1. V_O with 2 added F near the a-HfO2/a-SiO2 interface, z = 1.2 Å into amorphous HfO2, with z = 0 at interface 1: hybrid DFT (HSE06) (remark: one site in one model; shallow levels aren't counted; includes a wider rearrangement of the stack) q for E_VBM ≤ E_F ≤ E_CBM in a-HfO2 0.00 e